Calculated properties

magnesium metagermanate (MgGeO3) [I4/mcm], pressurized to 5 GPa by LDA (remark: doubtful) => orientationally averaged effective hole mass (harmonic average) 2.101 m0
CuGaSSe [Cc], pressurized to 8 GPa by PBEsol => cell volume per atom 18.2 Å3/atom
K2Ca2AsBi [P4mm] by MACE-MPA-0 (machine-learned potential) => Hill shear modulus 12.22 GPa, Young's modulus (Voigt–Reuss–Hill average) 31.19 GPa, elastic modulus C11 44.09 GPa, elastic modulus C12 9.35 GPa, elastic modulus C13 16.21 GPa, elastic modulus C33 37.17 GPa
CsTiBr3 [P63/mmc] by r²SCAN => D(E) averaged from about 0.2 eV below to about 0.2 eV above EF 0.550 states/eV per atom, DOS spin polarization near EF 96.68 %